{"compound": "ordered MoTe0.5S3.5", "space_group": "P1, #1", "method": "r²SCAN+rVV10", "elastic shear modulus [GPa]": 16, "Young's modulus (Y) [GPa]": 39}
{"compound": "AgF5Fe2O", "space_group": "Pmma, #51", "method": "r²SCAN+U", "ρ [g/cm^3]": 4.78, "energy above the convex hull of competing phases [meV per atom]": 27}
{"compound": "AlO4V2", "space_group": "I-4m2, #119", "method": "HSE06", "average altermagnetic spin splitting (HSE06) [eV]": 0.146}
{"compound": "O8PoW2", "space_group": "Fd-3m, #227", "method": "r²SCAN", "formation enthalpy [eV atom⁻¹]": -1.83}
{"compound": "Fe3GaN4", "space_group": "I-42m, #121", "method": "r²SCAN", "formation enthalpy [eV atom⁻¹]": -0.22}
{"compound": "Ni2O7Sr4", "space_group": "Cmce, #64", "method": "r²SCAN+U", "remark": "the magnetic order is undecided", "largest site-resolved magnetic moment [μB]": 1.04, "Js [T]": 0.13, "energy of the lowest non-ferromagnetic order relative to the ferromagnetic state [meV per magnetic atom]": 1}
{"compound": "CuO6SbTi2", "space_group": "P-1, #2", "method": "r²SCAN+rVV10", "formation enthalpy [eV atom⁻¹]": -2.42}
{"compound": "Rb2CuVO4", "space_group": "P21/c", "method": "r²SCAN", "ρ [g/cm^3]": 3.97, "energy above the convex hull of competing phases [meV per atom]": 33, "cohesive energy [eV atom⁻¹]": 4.74}
{"compound": "Mn3FeBe2B4", "space_group": "Amm2", "method": "r²SCAN", "ρ [g/cm^3]": 6.10, "energy above the convex hull of competing phases [meV per atom]": 17, "cohesive energy [eV atom⁻¹]": 5.03, "density of states at the Fermi energy [per eV per atom]": 0.20}
{"compound": "AlMo3O6", "space_group": "P1, #1", "method": "r²SCAN", "volume [Å3/atom]": 11.4}
{"compound": "Co2GeTe5", "space_group": "Pnma, #62", "method": "r²SCAN+rVV10", "formation enthalpy [eV atom⁻¹]": -0.17}
{"compound": "As3W2", "space_group": "C2/m, #12", "system": "spin polarisation off", "method": "r²SCAN+rVV10", "volume [Å3/atom]": 18.5}
{"compound": "CaCdVO3Te", "space_group": "P1", "method": "r²SCAN", "volume [Å3/atom]": 20.2}
{"compound": "zircon-type HoO4V", "method": "r²SCAN", "ρ [g/cm^3]": 5.92, "energy above the convex hull of competing phases [meV per atom]": -193}
{"compound": "Ba2Se5V2", "space_group": "P-1, #2", "method": "r²SCAN", "formation enthalpy [eV atom⁻¹]": -1.57}
{"compound": "O5TiW", "space_group": "I4/m, #87", "method": "r²SCAN+rVV10", "formation enthalpy [eV atom⁻¹]": -2.73}